Calculated properties

formula	space group	system	theory	remark	result
NiPt3	#166	(11-20) surface plane, 6.8 Å film	r2SCAN	-	spin polarisation near the Fermi level 5.05 %; largest spin moment on one atom 1.278 μB
K2SnBr4	C2/m	(100) surface, 18.6 Å film	HSE06	-	theoretical band gap 3.20 eV
Sn4Ge3	#1	neutral Ge monovacancy (VGe) (site 1 of 6), 28-atom cell	HSE06	doubtful: a label or description may not fit the structure that was computed	density of states within about 0.4 eV of the Fermi level 0.203 states/eV per atom
OsCs2O2F4	#12	-	PBEsol	-	theoretical widest gap near the Fermi level 2.206 eV; theoretical gap between filled and empty levels 1.180 eV
Bi6PbPtI12	#148	I-site Se (SeI) (2-fold site), 1 in 24	HSE06+D3(BJ)	-	theoretical widest gap near the Fermi level 1.389 eV; theoretical gap between filled and empty levels 0.000 eV
Cu3Mg3Ca	#176	(0001) surface plane, 8.4 Å film	r2SCAN	doubtful	density of states within about 0.2 eV of the Fermi level 0.421 states/eV per atom
CdZnO2	Cm	Sn substituting for Cd (site 4 of 4), 1 in 8	PET-OMAD-S (machine-learned potential)	-	substitution energy -0.39 eV
Ga2ZnPo3Te	#8	-	PBEsol	-	volume 31.6 Å³ per atom